crystal; space group; method; remark; formation energy referenced to the P4/nmm phases of TiVGe and TiZrGe [meV/atom]
Ti4Zr3VGe4; #121; DFT-r2SCAN; doubtful; 33.36